Simulation summary

Within r²SCAN, an O atom (bonded to 2 In and 2 Zn; 3.51 Å from the defect) at interstitial H (charge -1; as H on metal; nearest metals Zn at 1.6 Å, Zn at 1.7 Å, In at 2.7 Å, Zn at 2.7 Å and In at 2.8 Å) in amorphous InZnO_x (In/Zn = 1/3) (remark: such values missed their lab check; a learned potential made the glass; usually not the lowest form at this charge) is found to have a quadrupole coupling C_Q of ¹⁷O of 3.61 MHz and a field-gradient asymmetry η of 0.57.
Within detailed balance with unit sticking on optB88-vdW//rev-vdW-DF2, SiCl2I2 adsorbed on Si-terminated TiSi(210) (axes b < c < a) (remark: the same calculation in rev-vdW-DF2 missed its lab check on binding energies; an adsorbate has partly split; some starts fell apart, so it may be short-lived) is found to have a log10 of the desorption rate constant in s⁻¹ (200 °C) of -5.0, a log10 of the desorption rate constant in s⁻¹ (300 °C) of -1.2 and a log10 of the desorption rate constant in s⁻¹ (400 °C) of 1.4.